Calculated properties

rev-vdW-DF2 predicts that the reaction PH* → H* + P* on Al/Cu-terminated η2-CuAl(001) (axes b < c < a) has a P-H distance in the transition state (breaking bond) of 1.82 Å, a magnitude of the transition state's imaginary frequency (rigid slab) of 384 cm-1, a net Bader charge on the adsorbate in the transition state of -1.51 e and a zero-point correction to the forward barrier of -0.08 eV.